## amorphous gallium zinc oxide with an atomic Ga:Zn ratio of 5:1, Ga atom (bonded to 5 O; 3.31 Å from the defect) at interstitial H (charge +1; as a hydroxyl; nearest metals Ga at 2.3 Å, Zn at 2.4 Å, Zn at 2.8 Å, Ga at 3.0 Å and Ga at 3.3 Å)
LAK on r2SCAN geometries results
remark: such values missed their lab check; a learned potential made the glass
⁷¹Ga quadrupole coupling C_Q (eQV_zz/h): 20.0 MHz

## coherently strained Si0.5Ge0.5 on (001) silicon, Si atom (bonded to 2 Si at 2.37 to 2.49 Å and 1 Ge at 2.44 Å; 1.9 Å from the defect's centre; 3.6 Å into the Si0.5Ge0.5 from the interface) at a Si vacancy (charge -2; 4.9 Å into the Si0.5Ge0.5 from the interface) in a stack
r2SCAN ΔSCF on HSE06 geometries results
remark: atoms' shifts narrowly missed their lab check; one small model of the interface; the frozen core made Si's shifts 12% too large in test molecules
Si 2p binding energy shift referenced to the average in the interior of defect-free Si0.5Ge0.5: -0.40 eV

## normal-density SiO2 continuous random network generated by bond switching, one NO molecule, at one cell's bottleneck, in a ring of 9 Si and 9 O atoms, centred 2.1 Å from the nearest atom of the undisturbed glass, closest contact N to O 2.42 Å
transition-state theory on r2SCAN+rVV10 results
remark: not checked against measurements; the glass is a bond-switching model; the search can miss sites where the gas takes an electron or reacts; uncertain by an order of magnitude or more; a real film may be far more permeable
log10 permeability coefficient (mol m⁻¹ s⁻¹ Pa⁻¹) for that cell at 25 °C, dilute gas: -27.2
log10 permeability coefficient (mol m⁻¹ s⁻¹ Pa⁻¹) for that cell at 200 °C, dilute gas: -22.8
log10 permeability coefficient (mol m⁻¹ s⁻¹ Pa⁻¹) for that cell at 400 °C, dilute gas: -20.6
log10 permeability coefficient (mol m⁻¹ s⁻¹ Pa⁻¹) for that cell at 900 °C, dilute gas: -18.2

## bare Ru(0001), band of the rock of CH2 bonded to C and three Ru (one mode per cell) at the reacting site after the step ZnEt2 → ZnEt* + Et*, 1.0 nm² cell
GGA-PBEsol results
remark: such values missed their lab check in r2SCAN+rVV10; the product may have lower forms
wave number (harmonic): 585 1/cm

## clean Si0.5Ge0.5(100)-p(2×2) with buckled dimers, C atom (bonded to 3 H and N; one of 4 alike) of intact adsorbed SiMe2(NMe2)2, coverage 0.82 per nm²
PBEsol ΔSCF on r2SCAN+rVV10 geometries results
remark: not checked against measurements; one random arrangement of the alloy; at best metastable, as a reacted form is lower
C 1s core-level binding energy minus that of C bonded to 3 H and one N in SiMe2(NMe2)2(g): 0.72 eV

## MgCp2 adsorbed on hydroxylated α-Al2O3(0001), with 15.3 bridging OH per nm², coverage 0.73 per nm², intact
ωB97M-V//r2SCAN+rVV10 results
remark: not checked against measurements; partly dissociated, with a bond stretched by over 18%
Ead (negative values indicate attraction to the surface): -1.12 eV

## amorphous InGaZnO_x (In/Ga/Zn molar ratio 1/2/1), O atom (neighbours Ga at 1.82 Å (which has 4 O), In at 2.12 Å (6 O), In at 2.19 Å (5 O)), defect-free, quenched sample 8, 1 eV broadening, energy scale calibrated to ZnO's measured peak
r2SCAN with half a core hole results
remark: such values missed their lab check; a learned potential made the glass
photon energy at which the O K-edge absorption cross section first reaches 0.25 Mb: 531.97 eV
E_centroid (O K-edge XAS, 528–548 eV): 538.77 eV
E_peak (O K-edge XAS, peak 1 of 3): 534.5 eV
energy of the 2nd of 3 maxima in the oxygen K-edge X-ray absorption spectrum: 536.6 eV
hν at O K-edge XAS peak 3 of 3: 545.2 eV

## O vacancy with 2 N in place of 2 O beside it near the interface of SiO2 on the polar faces of GaN, 0.7 Å into the amorphous SiO2 from interface 1, the Ga face, (0001), of GaN against SiO2
HSE06 results
remark: one site in one model; the defect moves or rebonds away from this site; this method missed its lab check
Fermi contact coupling of 14N at the atom carrying the most spin, charge state +1: 29.0 MHz

## reactant adduct in the vapor-phase ligand-exchange step RhCl3 + SiH2I2 → RhCl2I + SiH2ClI, singlet
PBE0-D3(BJ)//ωB97X-D3(BJ) results
remark: not checked against measurements; a ground state's spin is unsure
H(298 K) − ΣH(free reactants, 298 K): -94.8 kJ/mol

## oxygen vacancy near the a-ZrO2/a-SiO2 interface, 0.6 Å into the amorphous ZrO2 from interface 2, at a site bonded to 1 Si + 2 Zr, Fermi level at the VBM of amorphous ZrO2, against O2 molecules
r²SCAN results
remark: one site in one model; includes a wider rearrangement of the stack; not checked against measurements
E_form(q = 0): 6.33 eV
E_form(q = -2): 14.41 eV

## reactant complex of the gas-phase abstraction Al(CH3CH(CH3)O)(CH3)2 + F → Al(CH3C(CH3)O)(CH3)2 + HF, doublet
r2SCAN-D4//ωB97X-D3(BJ) results
remark: not checked against measurements
H(298 K) − ΣH(free reactants, 298 K): -368.0 kJ/mol

## amorphous In-Ga-Zn oxide (In:Ga:Zn = 4:1:1), In atom (bonded to 5 O; to 6 O without the defect; 2.52 Å from the defect) at an O vacancy holding one H (charge +1; as H on metal; the missing O was bonded to 2 In, 1 Ga and 1 Zn; nearest metals Ga at 1.6 Å, Zn at 2.1 Å, In at 2.4 Å, In at 2.5 Å and Ga at 3.2 Å)
LAK on r2SCAN geometries results
remark: such values missed their lab check, which had only other elements; a learned potential made the glass
¹¹⁵In NQCC (C_Q): -133 MHz

## Mg adatom on Pd(100)
transition-state theory on PBEsol results
remark: the same calculation in r2SCAN+rVV10 missed its lab check on barriers
per-path rate constant for hopping in the lowest-barrier direction at 25 °C: 72 s⁻¹
per-path rate constant for hopping in the lowest-barrier direction at 100 °C: 11000 s⁻¹
per-path rate constant for hopping in the lowest-barrier direction at 250 °C: 3.4e+06 s⁻¹
per-path rate constant for hopping in the lowest-barrier direction at 400 °C: 8.1e+07 s⁻¹

## zinc-blende cadmium(II) telluride (space group F-43m), Mo replacing Cd (Mo_Cd)
HSE06 results
remark: spin-orbit coupling matters here, and is left out; less sure for a partly filled d or f shell
(+/2+) level relative to the valence band maximum: 0.38 eV
(+/2+) level's depth below the conduction band minimum: 1.19 eV
(0/+) level relative to the valence band maximum: 0.91 eV
(0/+) level's depth below the conduction band minimum: 0.67 eV

## rhodium aluminide (space group Pm-3m), Au diffusion via vacancies, on Al's site, paired with a vacancy of Al
optB86b-vdW on r2SCAN geometries results
remark: not checked against measurements
Eb(solute–vacancy), with Eb > 0 for attraction: -0.10 eV

## nickel interstitial in amorphous ZnSnO3, charge +3, mean over cells' lowest sites
r²SCAN results
remark: this method missed its lab check; a learned potential made the glass; charge or spin leaves the guest in some cells
distance from Ni to its nearest neighbor: 1.90 Å

## BN (space group F-43m), C on B's site next to interstitial H, charge -1, spin 1/2, about Cs symmetry, nucleus: B with 4 N at 1.54 to 1.57 Å, 2.43 Å from the atom with the most spin, mean of 2 alike
HSE06 results
remark: this charge is never the stable one
e²qQ/h for ¹¹B: -0.14 MHz
Voronoi spin population of the atom: 0.021 electrons
atomic s spin population ρs (PAW sphere): 0.003 electrons
p-projected spin magnetization within the atom's PAW sphere: 0.010 electrons

## ZrSi2 (space group Cmcm), P migration by the interstitial mechanism, at rest P takes a site of Si and pushes that atom out, in the fastest direction, along [100], under 1 bar each of PH3 and H2, as if the solution stayed dilute and no compound formed
PBEsol + harmonic transition-state theory on rescaled r2SCAN geometries and vibrations results
remark: not checked against measurements; one saddle of the network is mostly a move of host atoms, with an assumed prefactor; a lower path may have been missed
log₁₀ of the permeability Φ (atoms m⁻¹ s⁻¹) at 100 °C: -27.6
log₁₀ of the permeability Φ (atoms m⁻¹ s⁻¹) at 400 °C: -5.1
log₁₀ of the permeability Φ (atoms m⁻¹ s⁻¹) at 800 °C: 5.6

## the reaction CH3CH(CH3)OH* → CH3CH(CH2)OH* + H* on Ir(111) precovered with 2.9 PF3 per nm², 1.03 nm² cell
r2SCAN+rVV10//rev-vdW-DF2 results
remark: the same calculation in rev-vdW-DF2 missed its lab check on clean surfaces' barriers
energy barrier for the surface reaction from the adsorbed initial state: 0.60 eV
coverage-induced shift of the transition-state energy from its clean-surface value, both relative to the gas phase: -0.02 eV

## AlH3 on the Al-terminated (10-11) surface of Ni2Al3
rev-vdW-DF2 results
remark: this method missed its lab check
adsorption energy, with more negative values meaning stronger binding: -2.38 eV
formation energy relative to Al(s) and H2(g): -0.99 eV

## Si–O bond cleavage in Si(OSiH3)(OH)2-OSiH3 (a cluster model of SiO2) by OH⁻ in aqueous solution, 2 further explicit waters, etchant at 1 mol/L, associative path
ωB97M-V/SMD//B3LYP-D4 results
remark: this method missed its lab check
free energy of activation ΔG_act (25 °C, max. rise from reactants or any prior minimum): 53.5 kJ/mol
base-10 logarithm of the per-bond Eyring rate in s⁻¹ at 25 °C and an etchant concentration of 1 mol L⁻¹: 3.4
base-10 logarithm of the second-order rate constant per bond in L/(mol·s) from the Eyring equation at 25 °C and infinite dilution: 8.1

## (110) surface of molybdenum, initially bare, with 7.2 chlorine atoms added per square nanometer, recoil ejection of Cl from the surface, kick along the outward normal to the Cl atom, which has 3 Cl-Mo bonds to the surface and is outermost, 0.84 nm² cell at 0 K
r2SCAN molecular dynamics results
remark: not checked against measurements; the fragment may still share charge with the slab where its flight was stopped
estimated outward kinetic energy Ek retained by the chlorine atom after ejection by a recoil of 4.51 eV: 0.17 eV

## amorphous InGaZnO_x (In/Ga/Zn molar ratio 1/3/6), 12 O atoms (those within 4 Å of the defect) at an O vacancy (charge 0; the missing O was bonded to 1 Ga and 3 Zn; nearest metals Ga at 1.6 Å, Zn at 1.7 Å, Zn at 1.8 Å, Zn at 2.7 Å and Zn at 3.0 Å)
r²SCAN results
remark: not checked against measurements; a learned potential made the glass
site-averaged initial-state O 1s CLBE shift relative to the same sites without the defect: -0.04 eV

## the reactant complex of the gas-phase protolysis Ta(NH2)2Br3 + NH3 → Ta(NH2)3Br2 + HBr, singlet
r2SCAN-D4//ωB97X-D3(BJ) results
remark: not checked against measurements
H(298 K) − ΣH(free reactants, 298 K): -100.5 kJ/mol